Computed values

| Compound | Symmetry | Case | Functional | Remark | Result | measured |
|---|---|---|---|---|---|---|
| Au4Al | I4/m | (101)-oriented surface, 11.6 Å thick film | BLYP | - | computed band gap 0.0 eV | bulk Au4Al (P213): band gap = 0 eV (a metal, no gap) |
| GdH3 | P-3c1 | neutral H vacancy (9-fold site), 24-atom cell, Gd-rich | DFT-HSE06 | doubtful: it includes the strain energy of another functional's geometry | formation energy 0.0 eV | - |
| Sc4C2SSe | P-6m2 | silicon replacing carbon, 1/8 substitution | BLYP | doubtful: it includes the strain energy of another functional's geometry | substitution energy 1.9 eV | - |
| TiTa | P4/mmm | (101)-oriented surface, 10.3 Å thick film | DFT-PBEsol | - | work function 3.6 eV | - |
| TiSn4S9Se | P1 | neutral tin antisite on the sulfur site (site 9 of 9), supercell size: 30 atoms, reference: pure elements | HSE06+D3(BJ) | doubtful: it includes the strain energy of another functional's geometry | formation energy 1.9 eV | - |
| wurtzite aluminium nitride | P6_3mc | platinum replacing aluminum, 1/36 substitution | GW (G₀W₀@r²SCAN) | doubtful | computed widest gap near the Fermi level 2.145 eV | undoped AlN (wurtzite, P63mc): band gap = 6.2 eV (300 K, direct) |
| Sr3Au9Ag2 | C2/m | gallium replacing gold (8-fold site), 1/18 substitution | DFT-HSE06 | - | substitution energy -0.1 eV | - |
| Sn2CN2O | Pccn | chlorine replacing oxygen, 1/8 substitution | DFT-HSE06 | - | computed widest gap near the Fermi level 1.036 eV; computed gap between filled and empty levels 1.036 eV; net spin moment of the cell 1 μB; largest spin moment on one atom 0.073 μB | - |
| NbPd5Zn | P4/mmm | aluminum replacing zinc, 1/4 substitution | HISS | - | density of states within about 0.4 eV of the Fermi level 0.144 states/eV per atom | - |
| NpNi2Ge2 | I4/mmm | - | rVV10 | not the ground state | net magnetic moment 0.8 μB per atom | - |
| Ca2TiIr3 | P6_3/mmc | scandium replacing titanium, 1/6 substitution | PET-OMat-S (machine-learned potential) | - | substitution energy 0.1 eV | - |
| TaSn2S2Se4 | C2/m | - | SG4 | - | density of states within about 0.2 eV of the Fermi level 0.210 states/eV per atom | - |